- hcp Al [P63/mmc], uniaxially strained by +0.8% along [0001]: MS2 DOS near EF (about ±0.2 eV) 0.407 states/eV per atom, ⟨vF⟩ 15.37 10⁵ m/s, elastic strain energy 0.623 meV/atom, axial stress under uniaxial loading (tensile positive) 0.927 GPa
- Al4La [I4/mmm]: DFT-r2SCAN DOS near EF (about ±0.2 eV) 0.476 states/eV per atom, Drude plasma energy ħω_p averaged over directions 5.739 eV, ρ × λ (directional average) 11.70 10⁻¹⁶ Ω m², resistivity–mean free path product in the basal plane 13.42 10⁻¹⁶ Ω m², (ρλ)_c 9.302 10⁻¹⁶ Ω m²
- orthorhombic La4P3Sb [Cmmm], fixed Y4P3Sb cell: DFT-r2SCAN DOS near EF (about ±0.2 eV) 0.112 states/eV per atom
- cubic FeCa4 [Pm-3m], fixed Ca4Pt cell: DFT-HSE06 DOS near EF (about ±0.2 eV) 0.571 states/eV per atom, spin polarization P close to the Fermi level -4.12 %, max. atomic spin moment ms 3.004 μ_B